Simulation summary

Within r2SCAN on r2SCAN+rVV10 geometries, the reaction Si-O + CH3OH → Si-OCH3 + H-O of one molecule with one Si-O bond in low-k organosilicate glass (SiCOH) with a 1:3 CH3:Si ratio (Si₃₀C₁₀O₅₅H₃₀ supercell) (at one 1.62 Å bond picked for a low transition state, with the attacked Si bonded to 4 O, and the leaving O to 2 Si at an angle of 122° to the bond) (remark: not checked against measurements; the glass is a bond-switching model) is found to have a pre-reactive complex energy relative to the separated reactants (free molecule and empty glass) of -0.33 eV. Within r2SCAN+rVV10, the reaction Ge-O + CH3OH → Ge-OCH3 + H-O of one molecule with one Ge-O bond in glassy GeO₂ (at one 1.76 Å bond picked as typical, with the attacked Ge bonded to 4 O, and the leaving O to 2 Ge at an angle of 126° to the bond) (remark: not checked against measurements; a learned potential made the glass) is found to have a pre-reactive complex energy relative to the separated reactants (free molecule and empty glass) of -0.74 eV. The reaction Zr-O + H2 → Zr-H + H-O of one molecule with one Zr-O bond in amorphous Zr2Al2O7 (at one 2.21 Å bond picked as typical, with the attacked Zr bonded to 7 O, and the leaving O to 2 Al and 1 Zr at angles of 97° and 139° to the bond) was studied in r2SCAN+rVV10 (remark: not checked against measurements; a learned potential made the glass; the search is unsure in glasses with a metal), where its pre-reactive complex energy relative to the separated reactants (free molecule and empty glass) equals 1.08 eV. The reaction Si-CH3 + H2S → Si-SH + CH4 of one molecule with one Si-CH3 bond in organosilicate glass (SiCOH) with CH3/Si = 1 (Si₂₂C₂₂O₃₃H₆₆ model) (at one 1.85 Å bond picked as typical, with the attacked Si bonded to 3 O and 1 C, and the leaving C to 3 H and 1 Si at angles of 110°, 111° and 112° to the bond) was studied in r2SCAN on r2SCAN+rVV10 geometries (remark: not checked against measurements; the glass is a bond-switching model), where its pre-reactive complex energy relative to the separated reactants (free molecule and empty glass) equals -0.14 eV. The reaction Si-O + HCl → Si-Cl + H-O of one molecule with one Si-O bond in SiO₂ (amorphous, ordinary density, from bond switching) (at one 1.61 Å bond picked as typical, with the attacked Si bonded to 4 O, and the leaving O to 2 Si at an angle of 146° to the bond) was studied in r2SCAN+rVV10 (remark: not checked against measurements; the glass is a bond-switching model), where its pre-reactive complex energy relative to the separated reactants (free molecule and empty glass) equals 0.67 eV. Within PBE0-D3(BJ) on r2SCAN+rVV10 geometries, the reaction S-S + HCl → S-Cl + H-S of one molecule with one S-S bond in amorphous GeS2 (at one 2.06 Å bond picked for a low product, with the attacked S bonded to 1 S and 1 Ge, and the leaving S to 1 S and 1 Ge at an angle of 114° to the bond) (remark: not checked against measurements; a learned potential made the glass) is found to have a pre-reactive complex energy relative to the separated reactants (free molecule and empty glass) of -0.46 eV. Within rev-vdW-DF2 on r2SCAN+rVV10 geometries, the reaction Ga-O + NH3 → Ga-NH2 + H-O of one molecule with one Ga-O bond in glassy Ga₂O₃ (at one 2.01 Å bond picked as typical, with the attacked Ga bonded to 6 O, and the leaving O to 3 Ga at angles of 112° and 136° to the bond) (remark: not checked against measurements; a learned potential made the glass; other bonds change too; the search is unsure in glasses with a metal; includes a lasting rearrangement of the glass) is found to have a pre-reactive complex energy relative to the separated reactants (free molecule and empty glass) of 1.42 eV. The reaction Si-N + HBr → Si-Br + H-N of one molecule with one Si-N bond in glassy Hf₂Si₂O₅N₂ (at one 1.75 Å bond picked for a low transition state and as typical, with the attacked Si bonded to 2 O and 2 N, and the leaving N to 3 Si at angles of 110° and 120° to the bond) was studied in rev-vdW-DF2 on r2SCAN+rVV10 geometries (remark: not checked against measurements; a learned potential made the glass; other bonds change too; the search is unsure in glasses with a metal), where its pre-reactive complex energy relative to the separated reactants (free molecule and empty glass) equals 1.51 eV.